Simulation summary

HSE06-D3//r2SCAN+rVV10 run on amorphous HfO₂ with 6.7 F per nm², with adsorbed SiCl₄, intact molecule, surface coverage 0.84 nm^-2 (remark: not checked against measurements; one small patch, and a learned potential made the glass; the surface is metastable, as it has a lower form; at best metastable, as a reacted form is lower in r2SCAN+rVV10) finished: E_slab+ads − E_slab − E_ads,free = -0.94 eV
r2SCAN+rVV10 run on Ni(CO)₄ adsorbed on a bare NiSi(010) slab, Pnma convention with the shortest lattice constant along b, intact molecule, surface coverage 0.89 nm^-2 (remark: not checked against measurements; partly dissociated, with a bond stretched by over 18%; the thin slab distorts; the surface is metastable, as it has a lower form; at best metastable, as a reacted form is lower in r2SCAN+rVV10) finished: E_slab+ads − E_slab − E_ads,free = -1.77 eV
RPBE-D3//r2SCAN+rVV10 run on atomic O adsorbed on fluorinated anatase TiO2(001), with 4.7 terminal F per nm², 0.78 adsorbates per nm² (remark: not checked against measurements; the real surface's reconstruction is left out) finished: E_slab+ads − E_slab − E_ads,free = -1.86 eV, E(adsorbate/surface) − E(surface) − ½E(O₂) = 1.04 eV
RPBE-D3//r2SCAN+rVV10 run on CO₂ on the dehydroxylated, siloxane-bridged α-quartz SiO₂(0001) surface, intact molecule, surface coverage 0.70 nm^-2 (remark: not checked against measurements) finished: E_slab+ads − E_slab − E_ads,free = -0.19 eV